First-principles data

| formula | symmetry | system | functional | remark | result | expt. |
|---|---|---|---|---|---|---|
| Hg5ZnS2Te4 | P3m1 | - | LDA | doubtful: it includes the strain energy of another functional's geometry | formation energy -0.19 eV/atom | - |
| tetragonal ScTi$_3$P$_2$ | I4mm | - | LAK | - | density of states within about 0.4 eV of the Fermi level 0.701 states/eV per atom | - |
| TaTiSi2 | P21/m | 4 + 4 superlattice | SCAN | - | density of states within about 0.4 eV of the Fermi level 0.477 states/eV per atom | - |
| Ta3Ti3Ge2 | R32 | 1 + 1 superlattice | r2SCAN | - | volume 16.5 Å³/atom | - |
| tetragonal titanium orthosilicate | I4$_1$md | - | MS1 | doubtful: it includes the strain energy of another functional's geometry | formation energy -2.88 eV/atom | - |
| tetragonal Li$_2$Nb$_2$FeRuPb$_2$ | P$\bar{4}$m2 | superlattice period 2 + 2 | PBEsol | - | hole mass (harmonic mean over directions) 0.811 m_e | - |
| TiS2 | P63/mmc | - | rev-vdW-DF2 | - | formation energy -1.32 eV/atom | TiS2 (hexagonal, P-3m1): formation enthalpy = -407.1 kJ/mol (298 K) |
| KAuAl2O4 | P-6m2 | 1 + 1 superlattice | PBEsol | - | volume 10.9 Å³/atom | - |
| LuScH2Br4 | P-3m1 | 2 + 2 superlattice | r2SCAN+D3(BJ) | - | volume 20.1 Å³/atom | - |
| tetragonal Ti$_4$NiPt | P4/nmm | superlattice period 2 + 2 | r2SCAN | - | density of states within about 0.4 eV of the Fermi level 0.738 states/eV per atom | - |
| monoclinic Nb$_4$Te$_4$SeS | P2/m | superlattice period 2 + 2 | r2SCAN | - | volume 23.3 Å³/atom | - |
| tetragonal YbNi$_2$As$_2$ | I4/mmm | - | HSEsol | - | density of states within about 0.4 eV of the Fermi level 0.365 states/eV per atom | - |